| formula | space group | theory | E_form [eV atom⁻¹] | experiment |
|---|---|---|---|---|
| tetragonal BiHgCs | P4/nmm, #129 | r2SCAN+rVV10 | -0.35 | - |
| orthorhombic SiOS | Cmc2₁, #36 | r2SCAN meta-GGA | -1.85 | - |
| cubic SnMgCs₂Br₆ | Fm-3m, #225 | r2SCAN meta-GGA | -1.61 | - |
| LiO2 | C2/m | r2SCAN+rVV10 | -0.86 | - |
| La3Pt4 | R-3 | r2SCAN meta-GGA | -1.23 | - |
| ThTi2O6 | C2/c | r2SCAN meta-GGA | -3.61 | ThTi2O6 (monoclinic (thorutite), C2/m): formation enthalpy = -3095 kJ/mol (298 K) |
| Rb4K6Tl5Cl15 | C2/m | r2SCAN meta-GGA | -1.85 | - |
| tetragonal Pd₂PaLaSi₆ | P4mm, #99 | r2SCAN meta-GGA | -0.59 | - |